Simulation summary

LaScO3 (P3m1) / SevenNet-l3i5 (machine-learned potential) (remark: without LO-TO splitting) / highest zone-center phonon: 559 cm⁻¹
Ge5Si2C (#156) / GFN1-xTB (tight binding) / volume: 21 Å³ per atom
Cs2RbF3 (I4/mmm), -1.2% biaxial strain in the (110) plane / DFT-PBE / lattice constant a: 4.242 Å / lattice constant c: 17.78 Å / density: 4.239 g/cm³ / mean distance to the nearest neighbour: 2.889 Å / shortest distance from Rb to its first shell of neighbours: 2.843 Å / longest distance from Rb to its first shell of neighbours: 3.029 Å
Ti2CSn (P63/mmc), on the lattice of Hf2CSn / PET-MAD-S 1.6 (machine-learned potential) (remark: without LO-TO splitting) / highest zone-center phonon: 502 cm⁻¹
RuNiCu3 (I4mm) / r2SCAN+rVV10 (remark: doubtful: it includes the strain energy of another functional's geometry) / formation energy: 0.2 eV per atom
Al2GaSbAs2 (#119), at p = 2 GPa / r2SCAN+D3(BJ) / calculated band gap: 1.4 eV
GeBi2S2Te2 (I-4m2) / PET-MAD-S 1.6 (machine-learned potential) / volume: 28 Å³ per atom
Ba2SnPbO6 (P4/mmm) / DFT-PBEsol / lowest optical phonon at the zone centre (negative if imaginary): 77.77 cm⁻¹